Calculated properties

With PET-MAD-S 1.6 (machine-learned potential), we obtain for tetragonal MgZnSeS (space group I4₁md, #109) a softest optical mode frequency at q = 0 (negative if unstable) of -70.97 cm-1. With PBEsol, we obtain for Ca2MgTe3 (space group P-3m1) a softest optical mode frequency at q = 0 (negative if unstable) of 66.58 cm-1, a mean clamped-ion dielectric constant of 7.426, a mean coefficient of linear thermal expansion at T = 300 K of 16.18 10⁻⁶/K, an in-plane (⊥ c) coefficient of linear thermal expansion at 300 K of 16.75 10⁻⁶/K, a c-axis coefficient of thermal expansion (CTE) at 300 K of 15.03 10⁻⁶/K and a mean Gruneisen parameter ⟨γ⟩ (300 K) of 1.546. With r2SCAN, we obtain for hexagonal Zr₂N₂Se (space group P6₃/mmc, #194) (+0.5% biaxial strain in the (0001) plane) a softest optical mode frequency at q = 0 (negative if unstable) of 71.41 cm-1. With MACE-MPA-0 (machine-learned potential), we obtain for Al5P3As2 (space group C2) a softest optical mode frequency at q = 0 (negative if unstable) of 127.4 cm-1. Calculations on W3Mo3Al2 (space group P-4m2) with EAM (force field) (remark: doubtful: it relaxed to a cell whose proportions differ from the given one's by over 8%) yield a softest optical mode frequency at q = 0 (negative if unstable) of 109.0 cm-1. With LDA, we obtain for trigonal PbZrP₂O₈ (space group P-3m1, #164) (on the lattice of BaZrP2O8) a softest optical mode frequency at q = 0 (negative if unstable) of -84.85 cm-1. With PBEsol, we obtain for Ti6O (space group P-31m) (-1% biaxial strain in the (11-20) plane) a softest optical mode frequency at q = 0 (negative if unstable) of 145.6 cm-1. Calculations on Sc3Cu2Zn (space group P4/mmm) with PBEsol yield a softest optical mode frequency at q = 0 (negative if unstable) of 103.6 cm-1.